According to rev-vdW-DF2, CH3CCCCH2 adsorbed on the AlCl-precovered (4.9 nm⁻²), Al/Rh-terminated RhAl(110) surface (1.01 nm² cell) (remark: an adsorbed state may be short-lived) has a d(C_ads–Rh_surf), shortest of 2.12 Å, a d(C_ads–Al_surf), shortest of 2.06 Å and a maximum C–C bond distance in the adsorbate of 1.51 Å. According to rev-vdW-DF2, chd adsorbed on Rh(111) precovered with 11.9 H per nm² (1.01 nm² cell, chd: 1,3-cyclohexadiene) has a d(C_ads–Rh_surf), shortest of 2.14 Å and a maximum C–C bond distance in the adsorbate of 1.53 Å.